Simulation summary

Task: estimate the transition-state theory on r2SCAN+rVV10 (no better than guessing on published processes) result for the initial uptake of bis(ethylcyclopentadienyl)ruthenium after the inhibitor ethanol (100 Pa; a layer with a one-molecule gap in each cell wherever it stays) on bare Mo(110) against SiOCH (modelled by methylated amorphous SiO2 with 2.8 Si-CH3 and 1.4 OH per nm²) (precursor at 10 Pa) (remark: this method missed its lab check on sticking probabilities; first steps on ideal surfaces, not a film's selectivity; one patch of a glass that a learned potential made; the slab may have a lower form; this approach missed its lab check on selectivity; uptake on Mo(110) is rough; uptake on SiOCH is rough).
Answer: log10 of the uptake rate on Mo(110) over that on SiOCH (250 °C) 10.7 and log10 of the uptake rate on Mo(110) over that on SiOCH (350 °C) 8.1